DFT results

* gaseous ReF5, name: rhenium pentafluoride: ωB97M-V//ωB97X-D3(BJ) (remark: the singlet is spin-contaminated, so the true gap is probably about twice this) singlet energy relative to the triplet (without ZPE) 0.37 eV
* NiAsSe (space group P213), r2SCAN structure: DFT (PBEsol) ballistic conductance per unit area across the (001) plane 0.497 ×10¹⁵ S/m², ballistic conductance per unit area across the (110) plane 0.453 ×10¹⁵ S/m², ballistic conductance per unit area across the (111) plane 0.461 ×10¹⁵ S/m²
* amorphous HfO2 with 6.7×10¹⁴ OH/cm², reaction OH* + MeSO3H → O3SMe* + H2O (MeSO3H = methanesulfonic acid), A = 1.19 nm² per cell: optB88-vdW//r2SCAN+rVV10 (remark: not checked against measurements; one patch of a glass that a learned potential made) reaction energy with the products still adsorbed, referenced to the separated reactants -1.98 eV, ΔE_r for non-interacting reactants going to non-interacting products, with the surface annealed -0.82 eV
* TiN (space group Fm-3m), Hf on Ti's site at the coherent twin boundary through the cations on (111): r2SCAN meta-GGA (remark: not checked against measurements) E_seg at the site nearest the fault plane, negative for binding -0.263 eV, change in fault energy per 1% of sites, estimated for a dilute random solid solution -4.1 mJ/m²